cobalt iron aluminum oxide (CoFeAlO4) (#91) by r2SCAN+U shifted to the HSE06 gap => refractive index at long wavelengths 2.01, electronic permittivity 4.05, refractive index at 589 nm 2.08, birefringence at long wavelengths 0.000, birefringence at 589 nm 0.000, Abbe number 18
lithium lead ruthenium chloride (Li2PbRuCl8) (#2) by r2SCAN+rVV10 shifted to the HSE06 gap => refractive index at long wavelengths 2.18, electronic permittivity 4.76, refractive index at 589 nm 2.02, birefringence at long wavelengths 0.331, birefringence at 589 nm 0.657, onset of direct absorption at 1 per μm 1.56 eV
manganese vanadium oxide (MnVO4) (#63) by r2SCAN+U shifted to the HSE06 gap => refractive index at long wavelengths 2.24, electronic permittivity 5.01, refractive index at 589 nm 2.34, birefringence at long wavelengths 0.149, birefringence at 589 nm 0.195, onset of direct absorption at 1 per μm 2.74 eV
thallium vanadium bromide (Tl6VBr8) (#225) by r2SCAN+U+rVV10 shifted to the HSE06 gap => refractive index at long wavelengths 2.06, electronic permittivity 4.25, refractive index at 589 nm 2.16, onset of direct absorption at 1 per μm 2.98 eV, calculated onset above band gap 0.64 eV, onset of direct absorption at 10 per μm 3.97 eV
thallium titanium bromide (Tl2TiBr6) (#225) by r2SCAN+rVV10 shifted to the HSE06 gap => refractive index at long wavelengths 2.30, electronic permittivity 5.30, refractive index at 589 nm 2.52, onset of direct absorption at 1 per μm 2.62 eV, calculated onset above band gap 0.15 eV, onset of direct absorption at 10 per μm 2.96 eV
Ba2FeSbO6 (#225) by r2SCAN+U shifted to the HSE06 gap => refractive index at long wavelengths 2.11, electronic permittivity 4.46, refractive index at 589 nm 2.19, Abbe number 18, onset of direct absorption at 1 per μm 3.59 eV, calculated onset above band gap 0.24 eV
magnesium zinc chromium oxide (Mg14ZnCrO16) (#47) by r2SCAN+U shifted to the HSE06 gap => refractive index at long wavelengths 1.74, electronic permittivity 3.04, refractive index at 589 nm 1.78, birefringence at long wavelengths 0.062, birefringence at 589 nm 0.120, onset of direct absorption at 1 per μm 2.91 eV
calcium nickel tungsten oxide (Ca2NiWO6) (#14) by r2SCAN+U shifted to the HSE06 gap => refractive index at long wavelengths 2.13, electronic permittivity 4.55, refractive index at 589 nm 2.20, birefringence at long wavelengths 0.019, birefringence at 589 nm 0.022, Abbe number 23
VF3·2H2O (P21/c) by r2SCAN+U+rVV10 shifted to the HSE06 gap => refractive index at long wavelengths 1.51, electronic permittivity 2.28, refractive index at 589 nm 1.52, birefringence at long wavelengths 0.048, birefringence at 589 nm 0.048, Abbe number 65
C8H8FNO2 (#14) by r2SCAN+rVV10 shifted to the HSE06 gap => refractive index at long wavelengths 1.71, electronic permittivity 2.91, refractive index at 589 nm 1.74, birefringence at long wavelengths 0.128, birefringence at 589 nm 0.147, Abbe number 29
TaO(AsO4) (P4/n) by r2SCAN shifted to the HSE06 gap => refractive index at long wavelengths 1.94, electronic permittivity 3.78, refractive index at 589 nm 1.98, birefringence at long wavelengths 0.091, birefringence at 589 nm 0.102, Abbe number 37
CsAuBr2Cl (#139) by r2SCAN+rVV10 shifted to the HSE06 gap => refractive index at long wavelengths 3.33, electronic permittivity 11.1, birefringence at long wavelengths 1.834, birefringence at 589 nm 0.924, onset of direct absorption at 1 per μm 0.80 eV, calculated onset above band gap 0.04 eV
Na4Cd3(CO3)4(OH)2 (P21/c) by r2SCAN+rVV10 shifted to the HSE06 gap => refractive index at long wavelengths 1.65, electronic permittivity 2.72, refractive index at 589 nm 1.67, birefringence at long wavelengths 0.088, birefringence at 589 nm 0.093, Abbe number 56
potassium hafnium selenide (K4HfSe4) (#137) by r2SCAN+rVV10 shifted to the HSE06 gap => refractive index at long wavelengths 1.97, electronic permittivity 3.89, refractive index at 589 nm 2.06, birefringence at long wavelengths 0.014, birefringence at 589 nm 0.017, Abbe number 14
SbPO4 (#62) by r2SCAN+rVV10 shifted to the HSE06 gap => refractive index at long wavelengths 1.88, electronic permittivity 3.54, refractive index at 589 nm 1.92, birefringence at long wavelengths 0.100, birefringence at 589 nm 0.114, Abbe number 34
K3Li2IO6 (#12) by r2SCAN shifted to the HSE06 gap => refractive index at long wavelengths 1.63, electronic permittivity 2.66, refractive index at 589 nm 1.65, birefringence at long wavelengths 0.019, birefringence at 589 nm 0.021, Abbe number 44
MgMoO4·H2O (#2) by r2SCAN shifted to the HSE06 gap => refractive index at long wavelengths 1.81, electronic permittivity 3.28, refractive index at 589 nm 1.85, birefringence at long wavelengths 0.034, birefringence at 589 nm 0.037, Abbe number 33
AlOF (#92) by r2SCAN shifted to the HSE06 gap => refractive index at long wavelengths 1.53, electronic permittivity 2.34, refractive index at 589 nm 1.54, birefringence at long wavelengths 0.018, birefringence at 589 nm 0.018, Abbe number 98
lithium mercury plutonium oxide (LiHgPu2O8) (#65) by r2SCAN shifted to the HSE06 gap => refractive index at long wavelengths 3.43, electronic permittivity 11.7, refractive index at 589 nm 2.68, birefringence at long wavelengths 2.724, birefringence at 589 nm 0.537, onset of direct absorption at 1 per μm 0.74 eV
PuBr3·6H2O (#13) by r2SCAN+rVV10 shifted to the HSE06 gap => refractive index at long wavelengths 1.61, electronic permittivity 2.58, refractive index at 589 nm 1.62, birefringence at long wavelengths 0.013, birefringence at 589 nm 0.014, Abbe number 58
potassium iron fluoride (KFe3F9) (#38) by r2SCAN+U shifted to the HSE06 gap => refractive index at long wavelengths 1.54, electronic permittivity 2.38, refractive index at 589 nm 1.60, birefringence at long wavelengths 0.060, birefringence at 589 nm 0.131, onset of direct absorption at 1 per μm 1.29 eV
Rb4Y3UTe8 (R-3m) by r2SCAN+rVV10 shifted to the HSE06 gap => refractive index at long wavelengths 2.41, electronic permittivity 5.81, refractive index at 589 nm 2.39, birefringence at long wavelengths 0.182, birefringence at 589 nm 0.047, onset of direct absorption at 1 per μm 1.36 eV
Cs2TaCl6 (Fm-3m) by r2SCAN+rVV10 shifted to the HSE06 gap => refractive index at long wavelengths 1.93, electronic permittivity 3.71, refractive index at 589 nm 1.67, onset of direct absorption at 1 per μm 1.51 eV, calculated onset above band gap 0.14 eV, onset of direct absorption at 10 per μm 1.51 eV
Rb6Si10O23 (#38) by r2SCAN shifted to the HSE06 gap => refractive index at long wavelengths 1.53, electronic permittivity 2.33, refractive index at 589 nm 1.54, birefringence at long wavelengths 0.011, birefringence at 589 nm 0.011, Abbe number 75